Calculated properties

crystal, space group, system, functional, remark, substitution energy [eV]
trigonal SrLaCu2As2, P-3m1, "Sc_Sr center, 1 out of 4", GGA-PBEsol, -, 0.92
tetragonal LaYIn6, P4/mmm, "Sr_La center, 1 out of 4", DFT-LDA, doubtful: it includes the strain energy of another functional's geometry, 0.71
tetragonal BaCa2Mg, P4/mmm, "In_Mg center, 1 out of 8", r2SCAN+D3(BJ)-ATM+SOC, -, -1.16
TaSe3, P21/m, "Cu substituting for Ta (site 2 of 2), 1 in 8", r2SCAN+rVV10, -, 3.75
cubic Cr2Rh, Fd-3m, "vanadium substituting for chromium, 1 out of 16", BLYP, doubtful: it includes the strain energy of another functional's geometry, -0.34
hexagonal In2AlAs3, P63mc, "Zn_In center (site 1 of 2), 1 out of 16", GGA-PBEsol, -, 0.39
chalcopyrite CdSiAs2, I-42d, "Sb substituting for Cd, 1 in 8", HSE, doubtful: it includes the strain energy of another functional's geometry, 2.67
hexagonal CaRh6As4, P-6m2, "Bi_As center (9-fold site), 1 out of 12", SG4, doubtful: it includes the strain energy of another functional's geometry, 2.16
La2Pd4Al3Si, P-4m2, "Pt substituting for Pd (site 2 of 3), 1 in 16", r²SCAN, -, -0.68
cubic BAs, F-43m, "Hg_B center, 1 out of 16", HSE, doubtful: it includes the strain energy of another functional's geometry, 4.01
monoclinic LaPd4Zn8, C2/m, "Ni_Zn center (14-fold site), 1 out of 16", SevenNet-l3i5 (machine-learned potential), -, 0.39
cubic ZrN, -, "Re_Zr center, 1 out of 16", r2SCAN+rVV10, -, 5.28
hexagonal SrZn2, P63/mmc, "Mg_Zn center (6-fold site), 1 out of 24", HSE, -, 0.31
InSb-I, -, "Ru_In center, 1 out of 16", MACE-MPA-0+D3(BJ) (machine-learned potential), -, 1.28
trigonal Mg2ZnO3, P-3m1, "Bi_Zn center, 1 out of 4", BLYP, doubtful: it includes the strain energy of another functional's geometry, 4.55
orthorhombic HfTi2NbN4, Cmmm, "S_N center (next to 2 Hf, 2 Nb and 2 Ti), 1 out of 16", HSE, -, 2.40
SnPSe3, P21/c, "S substituting for Se (site 2 of 3), 1 in 24", HSE, -, -0.15
trigonal ScNi2B, P3212, "Ag_Ni center, 1 out of 18", r²SCAN, -, 1.69
TlSe-type InGaTe2, I4/mcm, "Ge substituting for Te, 1 in 16", HSE, -, 2.12
MoSi2-type Ti2Pd, I4/mmm, "Ag substituting for Ti, 1 in 18", HSE, doubtful: it includes the strain energy of another functional's geometry, 1.55
tetragonal FeCo4Ga3, P4/mmm, "Os_Fe center, 1 out of 4", GGA-PBEsol, doubtful, 1.30
chalcopyrite CdSnAs2, -, "Li_Cd center, 1 out of 8", GGA-PBEsol, doubtful, -0.11
ε-Fe, -, "Ti_Fe center, 1 out of 36", GGA-PBEsol, doubtful, -0.01
rhombohedral Li4OsH6, R-3c, "Rh_Os center, 1 out of 4", r²SCAN, -, 0.81
hexagonal Zr4InN3, P63/mmc, "O_N center (site 2 of 2), 1 out of 18", TM, doubtful: it includes the strain energy of another functional's geometry, -1.15
chalcopyrite CdSnP2, I-42d, "Re_Cd center, 1 out of 10", GGA-PBEsol, doubtful, 1.71
monoclinic TiMo3S5Se3, Cm, "As_Se center (site 2 of 3), 1 out of 6", DFT-LDA, doubtful: it includes the strain energy of another functional's geometry, 1.48
RuAl2, I4/mmm, "As substituting for Al, 1 in 18", MACE-MPA-0+D3(BJ) (machine-learned potential), -, 1.13
trigonal Cd5HgSeTe5, P3m1, "Sb_Hg center, 1 out of 4", r²SCAN, doubtful, 1.66
orthorhombic Mg2YAg, Cmcm, "Hf_Y center, 1 out of 8", optB88-vdW, doubtful: it includes the strain energy of another functional's geometry, 1.64
rhombohedral RhBO3, R-3c, "Pb_Rh center, 1 out of 8", r²SCAN, doubtful, 1.20
Chevrel-phase Mo3Se4, -, "Ti_Mo center, 1 out of 12", GGA-PBEsol, -, -1.22